Calculated properties

PBEsol (partly with r²SCAN force constants) + T-matrix and Boltzmann transport run on diamond cubic Si (Fd-3m), Tl on Si's site, charge -1, no free-carrier scattering, 1e20 defects/cm³ (remark: the same calculation in r2SCAN missed its lab check on dopants that give free carriers) finished: reduction of the lattice thermal conductivity at 300 K = 62 %, added thermal resistivity at 300 K = 12 m K/kW
r²SCAN+rVV10 run on methylated a-SiO2 slab modeling SiOCH, bearing 2.8 Si-CH3 groups and 1.4 OH groups per nm², reaction O-H* + PCl3 → O-PCl2* + HCl, 1.45 nm² supercell (remark: one patch of a glass that a learned potential made; the slab may have a lower form) finished: length of the new P-O bond in the product = 1.61 Å
HSE run on N on O's site in amorphous InGaZnO4 (cooled at 270 K/ps), at an O site originally bonded to Ga at 1.84 Å, Zn at 2.05 Å, In at 2.14 Å, Zn at 2.18 Å, Fermi level at the conduction band minimum, against ½N2 and ½O2 (remark: a learned potential made the glass; not checked against measurements, and a related check on crystals missed; one site in one model) finished: formation energy (charge +1) = 6.28 eV, formation energy (charge -1) = 3.79 eV
r²SCAN run on anatase (TiO2), H interstitial (H_i) finished: distance from the H atom to its nearest neighbour, O (charge +1) = 0.98 Å
DD-r²SCAN run on Hf1 O4 Si1 (I41/amd), substitutional Mn on the Hf site (Mn_Hf), lowest-energy structure taken separately for each charge (remark: the supercell may bias an open shell's anisotropy; not checked against measurements) finished: lowest principal value of the elastic dipole (positive if it expands the crystal) (charge -1, Fermi level at the valence band top) = -10.3 eV, middle principal value of the elastic dipole (positive if it expands the crystal) (charge -1, Fermi level at the valence band top) = -6.6 eV, highest principal value of the elastic dipole (positive if it expands the crystal) (charge -1, Fermi level at the valence band top) = 3.2 eV
LAK on r²SCAN geometries run on SnO2 (space group P42/mnm) with 3.12% of the Sn atoms replaced by Ti (8.6×10²⁰ cm⁻³), neutral dopants in a periodic supercell, undoped r2SCAN lattice parameters, without SOC (remark: not checked against measurements) finished: dopant scattering potential for electrons (rms matrix element times cell volume, between states 0.66 Å⁻¹ apart and 1.28 eV from the band edge) = 65 eV Å³
r²SCAN with HSE06 band edges run on alpha-Si3N4 (P31c), interstitial B, in the growth that favours it most, with chemical potentials relative to the elements of -0.52 eV for B (remark: a lower state may be missing; not checked against measurements) finished: formation energy with Fermi level at valence band top (charge +2) = 0.56 eV, formation energy with Fermi level at valence band top (charge 0) = 6.78 eV, formation energy with Fermi level at valence band top (charge -1) = 10.30 eV, formation energy with Fermi level at valence band top (charge -2) = 14.34 eV, formation energy with Fermi level at valence band top (charge -3) = 18.50 eV
B2GP-PLYP-D3(BJ)//ωB97X-D3(BJ) run on the gas-phase dissociation Ru(Me-amd)2(CO) → Ru(Me-amd)(CO) + Me-amd, Me-amd: N,N'-dimethylacetamidinato (remark: not checked against measurements) finished: bond dissociation energy at 0 K = 3.84 eV
PBE0-D3(BJ)//ωB97X-D3(BJ) run on gaseous ReOBr, name: bromooxorhenium (remark: the singlet is spin-contaminated, so the true gap is probably about twice this) finished: electronic energy of the singlet relative to the triplet = 0.35 eV
r²SCAN on HSE06 geometries run on baddeleyite (ZrO2), substitutional C on the O site (C_O), charge -1, spin 1/2, on the O site with 4 Zr at a mean 2.21 Å, about C1 symmetry, nucleus: O with 4 Zr at 2.14 to 2.28 Å, 2.68 Å from the atom with the most spin (remark: this charge is never the stable one; in a test radical the isotropic part was over 25% off the all-electron value) finished: isotropic ¹⁷O hyperfine coupling a = -6.88 MHz, axial ¹⁷O hyperfine coupling b (A∥ = a + 2b) = -4.45 MHz
detailed balance with unit sticking on rev-vdW-DF2 run on MoOI on Mo(111) (remark: this method missed its lab check on binding energies) finished: log10 of the desorption rate constant in s⁻¹ (200 °C) = -58.9, log10 of the desorption rate constant in s⁻¹ (300 °C) = -45.4, log10 of the desorption rate constant in s⁻¹ (400 °C) = -36.0
r²SCAN+rVV10 run on SiH3(NiPr2) adsorbed on monolayer MoS2 (freestanding), molecularly adsorbed at 0.72 per nm² (remark: not checked against measurements) finished: adsorption energy (negative if bound) = -0.53 eV
LDA on rescaled PBEsol geometries run on Al1 Ru1 (Pm-3m), step along [011] on the Al-terminated (100) surface, no reconstruction, monolayer-high (remark: not checked against measurements; not resolved from the numerical error) finished: step-step repulsion coefficient A (in an energy per length of A/w² for terraces of width w) = 284 meV Å
DD-RSH-CAM run on rutile SnO2 (P42/mnm), N on O's site (remark: the host's gap may be too wide; this method missed its lab check) finished: transition level above valence band (0/-1) = 3.68 eV, transition level below conduction band (0/-1) = 0.46 eV
LDA on rescaled PBEsol geometries run on Ru (P63/mmc), (01-16)-oriented surface, stepped surface with (0001) terraces, unreconstructed (remark: not checked against measurements) finished: work function = 4.99 eV; vs experiment: Ru (hcp, P63/mmc): work function = 4.71 eV (298 K)
transition-state theory on r²SCAN+rVV10 run on bare W(110) surface, HfCl4 adsorbed on a full inhibitor layer of hexafluoroacetylacetone (enol) (bound by Hhfac → C5HO2F6* + ½ H2; 2.0 per nm²), less one molecule per cell,, at a gas pressure of 10 Pa, in a 1.48 nm² simulation cell (remark: not checked against measurements; with estimated vibrations) finished: log10 of the equilibrium fractional coverage by the intact molecule, ignoring reactions (250 °C) = 0.0
collision-limit rate theory on ωB97M-V//ωB97X-D3(BJ) run on the gas-phase ligand exchange RhCl(PF3)2 + SiH3N(CH3)2 → Rh(N(CH3)2)(PF3)2 + SiH3Cl (remark: not checked against measurements; no saddle was found, and the real rate may be far lower) finished: log10 of an upper bound on the rate constant in cm³ molecule⁻¹ s⁻¹ (100 °C, high-pressure limit) = -15.4, log10 of an upper bound on the rate constant in cm³ molecule⁻¹ s⁻¹ (200 °C, high-pressure limit) = -14.3, log10 of an upper bound on the rate constant in cm³ molecule⁻¹ s⁻¹ (300 °C, high-pressure limit) = -13.6, log10 of an upper bound on the rate constant in cm³ molecule⁻¹ s⁻¹ (400 °C, high-pressure limit) = -13.2
B2GP-PLYP-D3(BJ)//ωB97X-D3(BJ) run on F atom elimination from HfFCl3 upon gas-phase electron capture to leave the HfCl3⁻ anion (remark: not checked against measurements) finished: thermochemical threshold energy at 0 K = 5.52 eV
PBEsol on r²SCAN+rVV10 geometries run on Fe in place of Ti paired with a vacancy of O at the head-to-tail 90° domain wall on (101) in tetragonal PbTiO3, charge +1, defect at (0.5, 0.5, 0.5) and (1, 0.5, 0.5) of the non-polar parent's cell, one defect per 89 Å² of wall (remark: not checked against measurements; the periodic cell distorts the wall's potential step; uncorrected for its images' field, which can attract the wall; a lower bound) finished: highest overall climb for the wall to pass the defect (easier direction) = 0.061 eV, highest overall climb for the wall to pass the defect (harder direction) = 0.496 eV
PBEsol on r²SCAN+rVV10 geometries run on perovskite-type CaHfO3, P21/m phase, (001) film, biaxial strain of +3%, a ≤ b in pseudocubic notation (remark: not checked against measurements) finished: mean Born effective charge of O along a = -2.68 e, mean Born effective charge of O along b = -2.64 e, mean Born effective charge of O along c = -2.71 e
transition-state theory on RPBE with r²SCAN+rVV10's prefactor run on single chlorine atom on the (111) face of copper (remark: the same calculation in r2SCAN+rVV10 missed its lab check on barriers; only a scale, as the barrier is under 3 kT) finished: rate per path of hopping in the easiest direction (25 °C) = 2.9e+11 s⁻¹, rate per path of hopping in the easiest direction (100 °C) = 4.4e+11 s⁻¹, rate per path of hopping in the easiest direction (250 °C) = 7e+11 s⁻¹, rate per path of hopping in the easiest direction (400 °C) = 9.1e+11 s⁻¹
harmonic transition-state theory on r²SCAN+rVV10//rev-vdW-DF2 run on the reaction C2H5* → CH3* + CH2* on Si-terminated TaSi2(10-12) (remark: the same calculation in rev-vdW-DF2 missed its lab check on barriers; the surface itself rearranges) finished: log10 of the backward rate constant in s⁻¹ (300 °C, per site at unit coverages) = -4.7
PBEsol on r²SCAN+rVV10 geometries run on superlattice built from repeated rutile TiO2/SnO2 (001) bilayers, 1 and 1 cation planes in turn, stress-free, space group Cmm2, the ideal rutile cell's axes a ≤ b (remark: this method missed its lab check) finished: optical permittivity along a = 5.34, optical permittivity along b = 5.34, optical permittivity along c = 6.27
PBEsol ΔSCF on r²SCAN geometries run on monoclinic HfO2 (P21/c), interstitial H next to interstitial N, charge +2, atom: N with 1 H at 1.03 Å, 2 O at 1.44 to 1.45 Å and 3 Hf at 2.45 to 2.93 Å, part of the defect (remark: such values missed their lab check) finished: core-level N 1s binding-energy shift (relative to N on O's site at charge -1) = 7.42 eV